Computed values

DFT-r2SCAN run on BaRhNpS₃ (space group P2₁/m) finished: closest Rh–S contact distance = 2.34 Å, closest Np–S contact distance = 2.75 Å, closest Ba–S contact distance = 3.21 Å
DFT-r2SCAN run on La₃MnFeS₇ (space group P6₃) finished: avg. Bader vol. (La) = 20.9 Å³, avg. Bader vol. (Mn) = 10.8 Å³, avg. Bader vol. (Fe) = 11.3 Å³, avg. Bader vol. (S) = 27.1 Å³
r2SCAN+U+rVV10 run on Cu₂MnBr₄ (space group I4̄2m) finished: computed VBM–CBM gap = 1.59 eV
r2SCAN+rVV10 run on AgPI₃ (space group P1̄) finished: Vzz(Ag) = 5.73 ×10²¹ V/m², asymmetry parameter of the electric field gradient at Ag = 0.42, Vzz(P) = -9.93 ×10²¹ V/m², asymmetry parameter of the electric field gradient at P = 0.40
DFT-r2SCAN run on Ca₃Au₈Si₃ (space group C2/m) finished: shear modulus μ = 29.9 GPa, Young's modulus = 80.8 GPa, Poisson ratio = 0.35, theoretical density = 10.9 g/cc, inverse volume compressibility = 87.4 GPa, A^U = 0.58
DFT-r2SCAN run on CaCuIn₅ (space group P4/mmm) finished: 3d orbital population per Cu atom (occupied states) = 9.7, DOS-weighted average of E − EF over occupied Cu 3d states = -3.53 eV, 5s orbital population per In atom (occupied states) = 1.3, DOS-weighted average of E − EF over occupied In 5s states = -5.36 eV, 5p orbital population per In atom (occupied states) = 2.1, DOS-weighted average of E − EF over occupied In 5p states = -3.14 eV
DFT-r2SCAN run on Zr₃Co₂RhGa₃ (space group P6̄2m) finished: DOS at the Fermi level = 0.61 per eV per atom
DFT-r2SCAN run on Ba₂ZnRhO₆ (space group Fm3̄m) finished: magnitude of the Zn quadrupole coupling constant = 0.172 MHz, highest Zn NQR frequency = 0.052 MHz, Vzz(Rh) = 0.029 ×10²¹ V/m², asymmetry parameter of the electric field gradient at Rh = 0.00, Vzz(O) = 10.4 ×10²¹ V/m², asymmetry parameter of the electric field gradient at O = 0.00
r2SCAN+rVV10 run on C13H17BCl2N2 (space group Cc) finished: bulk/shear modulus ratio = 2.55, longitudinal wave velocity = 3.42 km s⁻¹, shear wave velocity = 1.73 km s⁻¹, mean sound velocity vm = 1.94 km s⁻¹, T_Debye = 272 K, minimum lattice contribution to the thermal conductivity = 0.84 W/m·K
r2SCAN+rVV10 run on KZnPuSe₃ (space group Cmcm) finished: electron m* (∥ c) = 1.9 mₑ, electron m* (∥ a) = 5.3 mₑ
DFT-r2SCAN run on ordered Sr₀.₅Ca₀.₅FeAsF (space group P4mm) finished: 2p orbital population per F atom (occupied states) = 5.8, VBM-referenced center of mass of the occupied F 2p partial DOS = -6.81 eV
DFT-r2SCAN run on Fe₆CoPt₅ (space group Immm) finished: 3d orbital population per Fe atom (occupied states) = 6.5, DOS-weighted average of E − EF over occupied Fe 3d states = -3.35 eV, 3d orbital population per Co atom (occupied states) = 7.8, DOS-weighted average of E − EF over occupied Co 3d states = -2.33 eV, 5d orbital population per Pt atom (occupied states) = 9.1, DOS-weighted average of E − EF over occupied Pt 5d states = -3.86 eV
r2SCAN+rVV10 shifted to the HSE06 gap run on Cs₂AlBSe₄ (space group C2) finished: refractive index n at 589 nm for polarisation normal to (100) = 2.07, refractive index along the b axis at 589 nm = 2.07, n (E ∥ c, λ = 589 nm) = 2.22
DFT-r2SCAN run on Mg₂Rh₄Si₃ (space group Cmce) finished: energy width ΔE of the hyperbolic window = 0.00 eV, interband ε2 averaged over 800–2500 nm = 40
DFT-HSE06 run on Ca₃PbCl₈ (space group R3̄m) finished: computed Eg^dir = 5.52 eV, computed band gap with SOC = 4.46 eV, computed direct band gap with SOC = 4.76 eV
DFT-r2SCAN run on ScRuPdGa (space group F4̄3m) finished: K0 = 168 GPa